AlGaFe (P4_2/mmc) / SevenNet-l3i5 (machine-learned potential) (remark: not the ground state) / formation energy -0.33 eV/atom
Sn4Ag2Cu (C2/m) / PET-OMat-S (machine-learned potential) / formation energy 0.01 eV/atom
ordered In0.25Al0.75Se (P6_3mc) / rev-vdW-DF2 / formation energy -0.66 eV/atom
Cu4Ru3Co (P4mm) / revTPSS (remark: doubtful: it includes the strain energy of another functional's geometry) / formation energy 0.17 eV/atom
BaZn7O8 (P3m1) / r2SCAN / formation energy -1.71 eV/atom
Hf2ZrSnSe8 (C2/m) / LDA (remark: doubtful: it includes the strain energy of another functional's geometry) / formation energy -1.02 eV/atom
Ta3W2Mo (Cmmm) / PBEsol / formation energy -0.13 eV/atom
In3AuPt (P2/m) / N12 (remark: doubtful: it includes the strain energy of another functional's geometry) / formation energy -0.26 eV/atom
SiW2AlC2 (P6_3/mmc) / LAK (remark: doubtful: it includes the strain energy of another functional's geometry) / formation energy 0.29 eV/atom
MoMgF6 (R-3) / HSE06 (remark: doubtful: it includes the strain energy of another functional's geometry) / formation energy -3.04 eV/atom
Mo2Ga2C (P63/mmc) / SevenNet-l3i5 (machine-learned potential) / formation energy -0.15 eV/atom
HgCd2Se3 (Imm2) / MS2 (remark: doubtful: it includes the strain energy of another functional's geometry) / formation energy -0.45 eV/atom
Cu7CdO8 (P3m1) / LDA (remark: doubtful: it includes the strain energy of another functional's geometry) / formation energy -0.62 eV/atom
Sc4SbTe2Se (I4/mmm) / r2SCAN / formation energy -1.35 eV/atom
Co6TiTa (I4mm) / LDA (remark: doubtful: it includes the strain energy of another functional's geometry) / formation energy -0.24 eV/atom
GaAu3Mg4 (R-3m) / r2SCAN / formation energy -0.50 eV/atom